Simulation summary

reaction of adsorbed RhCl(CO)2 with adsorbed AlH3 to form adsorbed AlH3Cl and Rh(CO)2 on Rh(111) | harmonic transition-state theory on optB88-vdW//rev-vdW-DF2 (remark: the same calculation in rev-vdW-DF2 missed its lab check on barriers) | 200 °C forward rate constant per site at unit coverages, log10(k/s⁻¹) 5.6 | 300 °C forward rate constant per site at unit coverages, log10(k/s⁻¹) 6.6 | 400 °C forward rate constant per site at unit coverages, log10(k/s⁻¹) 7.4 | log10 of the backward rate constant in site⁻¹ s⁻¹ at 300 °C and unit coverages 0.0
the reaction CH3C(CH)OH* → CH3C(CH)O* + H* on Ru(10-15) | harmonic transition-state theory on optB88-vdW//rev-vdW-DF2 (remark: the same calculation in rev-vdW-DF2 missed its lab check on barriers) | log10 of the rate constant of the forward reaction in s⁻¹ at 200 °C 10.0 | log10 of the rate constant of the forward reaction in s⁻¹ at 300 °C 10.6 | log10 of the rate constant of the forward reaction in s⁻¹ at 400 °C 11.1 | log10 of the backward rate constant in site⁻¹ s⁻¹ at 300 °C and unit coverages 3.3